Within GGA-PBEsol, a substitutional Sb impurity at the Ta site (Sb_Ta) in IrO4Ta (Pmn21) (25% Sb) is found to have a near-Fermi-level density of states (DOS, window half-width ≈ 0.4 eV) of 0.282 states/eV per atom.
MoOS3W (Amm2) was studied in GGA-PBEsol, where its near-Fermi-level density of states (DOS, window half-width ≈ 0.4 eV) equals 0.510 states/eV per atom.
A neutral Mg antisite on the Hf site (Mg_Hf) in CaHf2MgP4 (P4/mmm) (64-atom cell) was studied in r2SCAN+D3(BJ), where its near-Fermi-level density of states (DOS, window half-width ≈ 0.4 eV) equals 0.250 states/eV per atom.
spinel nickel cobalt sulfide was studied in r²SCAN, where its near-Fermi-level density of states (DOS, window half-width ≈ 0.4 eV) equals 0.526 states/eV per atom.
Within r²SCAN, Pd substituting for Au (next to 2 Ag and 10 Au) in AgAu7 (Fm-3m) (1 in 28) is found to have a near-Fermi-level density of states (DOS, window half-width ≈ 0.4 eV) of 0.264 states/eV per atom.
Within MS2, NiSi4Ti3 (Pm) is found to have a near-Fermi-level density of states (DOS, window half-width ≈ 0.4 eV) of 0.544 states/eV per atom.
Within GGA-PBEsol, a substitutional W impurity at the Ta site (W_Ta) in tantalum trialuminide (TaAl3) (Cmmm) (1 in 9) is found to have a near-Fermi-level density of states (DOS, window half-width ≈ 0.4 eV) of 0.489 states/eV per atom.
Within GGA-PBEsol, a neutral vacancy on the Ge sublattice (V_Ge) (site 5 of 7) in CGe7 (P-3m1) (48-atom cell) is found to have a near-Fermi-level density of states (DOS, window half-width ≈ 0.4 eV) of 0.178 states/eV per atom.